The (001) face of Cd1 F6 Zr1 (space group Fm-3m) (film thickness 8.4 Å) was studied in PBEsol, where its surface energy σ equals 0.3 J m-2.
The (10-10) face of Ba4 Ge1 Si1 (space group R-3m) (film thickness 9.6 Å) was studied in HSE06 (remark: doubtful: it includes the strain energy of another functional's geometry), where its surface energy σ equals 0.4 J m-2.
Within r2SCAN, the (100) surface of Ta2SnSe4 (space group Imm2) (8.5 Å film) is found to have a surface energy σ of 0.8 J m-2.
The (100) face of Ni1 S2 (space group Pnnm) (film thickness 4.5 Å) was studied in r2SCAN+rVV10, where its surface energy σ equals 0.9 J m-2.
The (010) surface of Lu2S2Te (space group Immm) (5.2 Å film) was studied in PET-OMat-S (machine-learned potential), where its surface energy σ equals 0.3 J m-2.
The (001) face of Ba1 Ni1 Sb1 (space group P2_13) (film thickness 13.6 Å) was studied in MS0 (remark: doubtful: it includes the strain energy of another functional's geometry), where its surface energy σ equals 0.6 J m-2.
Within SevenNet-l3i5 (machine-learned potential), the (11-20) face of C2 Ga1 Ta4 Zn1 (space group P-6m2) (film thickness 7.7 Å) is found to have a surface energy σ of 2.2 J m-2.
The (100) face of C1 S5 Ta4 (space group C2/m) (film thickness 14.6 Å) was studied in PET-OMAD-S (machine-learned potential), where its surface energy σ equals 0.3 J m-2.